YCu₁₂ in I4/mmm / r2SCAN / formation energy -0.07 eV per atom
Y₆RhP₂S₃ in C2/m / r2SCAN / mean interband ε2 from 800 to 2500 nm 19
Ca₆AgAl in I4/mmm / r2SCAN / interband ε2 (3 eV) 3.9 / interband ε2 (5 eV) 3.0
CdBeSe₂ in Pmc2₁ / r2SCAN / electron density of states mass 0.18 m_e / effective density of conduction states at 300 K 1.9e+18 per cm³ / distance to the next conduction band 0.65 eV / hole mass 0.58 m_e / hole density of states mass 0.92 m_e / effective density of valence states at 300 K 2.2e+19 per cm³
Ba₂In₃Ga₄Al in P4̄m2 / r2SCAN / volume 25.4 Å³ per atom
KPu(AsO₄)₂ in C2/m / r2SCAN / sizes of spin moments (with spin-orbit coupling, Pu) 2.60 μB / net spin moment (with spin-orbit coupling) 2.85 μB per formula unit
Pd₄Au₃Al in I4/mmm / r2SCAN / elastic constant (C11) 215 GPa / elastic constant (C12) 125 GPa / elastic constant (C13) 163 GPa / elastic constant (C33) 202 GPa / elastic constant (C44) 79.3 GPa / elastic constant (C66) 38.6 GPa
C₈H₁₂FeK₂N₁₂ in R3̄ / r2SCAN+rVV10 / elastic constant (C15) 1.1 GPa